DFT results

crystal	system	functional	result
reaction intermediate of NbI5 + AlH(CH3)2 → NbHI4 + Al(CH3)2I (ligand exchange, gas phase)	singlet state, after bond formation but before bond cleavage	ωB97X-D3(BJ)	Al-I distance (bond that the reaction forms) 2.60 Å; Al-I Mayer bond order (bond that the reaction forms) 0.62
the transition state of the gas-phase ligand exchange SiH2I2 + Al(CH3)3 → SiH2ICH3 + Al(CH3)2I	singlet path	ωB97X-D3(BJ)	Al-I distance (forming bond) 2.61 Å; Al-I Mayer bond order (forming bond) 0.62
gaseous AlI3	-	PBE0-D3(BJ)	Al-I distance (centre to ligand) 2.451 Å; intrinsic atomic orbital charge on the central Al 0.47 e; Bader charge on the central Al 2.15 e
metathesis reaction Al(CH3)3 + AlI3 → Al(CH3)2I + Al(CH3)I2 in the gas phase	-	ωB97X-D3(BJ)	Al-I distance (new bond in the first product) 2.47 Å; Al-I Mayer bond order (new bond in the first product) 1.13; Hirshfeld charge on the Al in the first product 0.53 e; Al-C distance (new bond in the second product) 1.93 Å; Al-C Mayer bond order (new bond in the second product) 1.14; Hirshfeld charge on the Al in the second product 0.44 e